Computed values

[r²SCAN+rVV10] FrZnSbTe₃ [Cmcm, no. 63], 121Sb Mössbauer spectrum: isomer shift against InSb (Sb) = -6.55 mm/s, quadrupole coupling (Sb) = -1.09 mm/s, field gradient Vzz (Sb) = 2.49 ×10²¹ V/m², field gradient's asymmetry (Sb) = 0.11
[r2SCAN meta-GGA] Mg₂SbS [R3̄m, no. 166], 121Sb Mössbauer spectrum: isomer shift against InSb (Sb) = -0.43 mm/s, quadrupole coupling (Sb) = 9.80 mm/s, field gradient Vzz (Sb) = -22.3 ×10²¹ V/m², field gradient's asymmetry (Sb) = 0.00
[r2SCAN meta-GGA] Sc₅SbAs₄ [I4/m, no. 87], 121Sb Mössbauer spectrum: isomer shift against InSb (Sb) = 1.20 mm/s, quadrupole coupling (Sb) = 1.70 mm/s, field gradient Vzz (Sb) = -3.88 ×10²¹ V/m², field gradient's asymmetry (Sb) = 0.00
[r2SCAN meta-GGA] CuSbO3F [P-1], 121Sb Mössbauer spectrum: isomer shift against InSb (Sb) = 7.22 mm/s, quadrupole coupling (Sb) = 8.28 mm/s, field gradient Vzz (Sb) = -18.9 ×10²¹ V/m², field gradient's asymmetry (Sb) = 0.25
[r2SCAN meta-GGA] Bi₁₂SbO₂₀ [I23, no. 197], 121Sb Mössbauer spectrum: isomer shift against InSb (Sb) = 5.36 mm/s, quadrupole coupling (Sb) = 0.00 mm/s
[r2SCAN meta-GGA] PdSb₂O₄ [P4/ncc, no. 130], 121Sb Mössbauer spectrum: isomer shift against InSb (Sb) = -3.70 mm/s, quadrupole coupling (Sb) = 15.82 mm/s, field gradient Vzz (Sb) = -36.1 ×10²¹ V/m², field gradient's asymmetry (Sb) = 0.47
[r2SCAN meta-GGA] ZrGaSb [Fdd2, no. 43], 121Sb Mössbauer spectrum: isomer shift against InSb (Sb) = 0.35 mm/s, quadrupole coupling (Sb) = 8.10 mm/s, field gradient Vzz (Sb) = -18.5 ×10²¹ V/m², field gradient's asymmetry (Sb) = 0.54
[r²SCAN+rVV10] Sr₂CuSbP [Cmc2₁, no. 36], 121Sb Mössbauer spectrum: isomer shift against InSb (Sb) = 0.58 mm/s, quadrupole coupling (Sb) = -11.82 mm/s, field gradient Vzz (Sb) = 27.0 ×10²¹ V/m², field gradient's asymmetry (Sb) = 0.50